First-principles data

## Si5C4Ge [Cm], neutral v_C center (site 3 of 4), pure-element reservoirs, 30-atom supercell
DFT-PBE results
remark: doubtful
defect formation energy: 2.32 eV